{"compound": "cubic Ru2Sb", "space_group": "Fm-3m", "system": "no spin", "method": "r2SCAN+rVV10", "crystallographic density Dx [g/cm3]": 9.94, "cohesive energy (E_coh) [eV atom⁻¹]": 4.93, "N(EF) [per eV per atom]": 1.82}
{"compound": "KRuF5", "space_group": "C2/m", "method": "r2SCAN", "crystallographic density Dx [g/cm3]": 3.54, "ΔE vs. competing phases [meV per atom]": 26, "cohesive energy (E_coh) [eV atom⁻¹]": 4.01}
{"compound": "monoclinic Mn4AsCl5", "space_group": "C2/m", "method": "r2SCAN+U+rVV10", "crystallographic density Dx [g/cm3]": 3.21, "ΔE vs. competing phases [meV per atom]": -1}
{"compound": "monoclinic CsAuOF2", "space_group": "P2_1/m", "method": "HSE06", "formation energy from the elements [eV atom⁻¹]": -1.41}
{"compound": "CaGeN2", "space_group": "R-3m", "method": "PBE", "crystallographic density Dx [g/cm3]": 5.06, "ΔE vs. competing phases [meV per atom]": 286, "cohesive energy (E_coh) [eV atom⁻¹]": 4.37}
{"compound": "orthorhombic Ba2LaGaS5", "space_group": "Ima2", "method": "HSE06", "calculated bandgap energy [eV]": 2.93}
{"compound": "monoclinic AlVSi2O8", "space_group": "C2", "method": "r2SCAN+U", "average volume per atom [A^3/atom]": 17.4}
{"compound": "tetragonal AgMn2FeSe4", "space_group": "I-4", "method": "r2SCAN", "magnetic moment [μB/atom]": 0.62}
{"compound": "LaYN2", "space_group": "R-3m", "method": "PBE", "average volume per atom [A^3/atom]": 16.7}
{"compound": "orthorhombic Zn2B2O5", "space_group": "Imm2", "method": "HSE06", "calculated bandgap energy [eV]": 4.99}
{"compound": "monoclinic NbVNi2B2", "space_group": "P2_1/m", "method": "r2SCAN", "magnetic moment [μB/atom]": 0.00}
{"compound": "rhombohedral BaPtF6", "space_group": "R-3m", "method": "HSE06", "average volume per atom [A^3/atom]": 15.0}